DFT results

- SiOCH model surface of methylated a-SiO$_{2}$ (2.8 Si-CH$_{3}$/nm², 1.4 OH/nm²), TiCl4 adsorbed, 1.45 nm² cell: transition-state theory on rev-vdW-DF2//r2SCAN+rVV10 (remark: not checked against measurements; one patch of a glass that a learned potential made; the slab may have a lower form) log10 k$_{des}$ (k$_{des}$ in s⁻¹) for desorption of the intact molecule at 150 °C 12.9